First-principles data

We ran HISS + transition-state theory with a kT/h prefactor on O vacancy in the vicinity of the a-InGa3Zn2O8/a-HfO2 interface (5.5 Å into the amorphous HfO2 from interface 2, total charge +1, reaction: H in the O vacancy → the vacancy + H on a nearby anion) (remark: one path at one site in one model; not checked against measurements) and found that its log10(kf/s⁻¹) with zero-point energy correction at 125 °C is -16.5, its log10(kf/s⁻¹) with zero-point energy correction at 400 °C is -4.2, its decadic logarithm of the ZPVE-corrected rate constant of the reverse reaction in s⁻¹ at 125 °C is 10.0 and its decadic logarithm of the ZPVE-corrected rate constant of the reverse reaction in s⁻¹ at 400 °C is 11.4.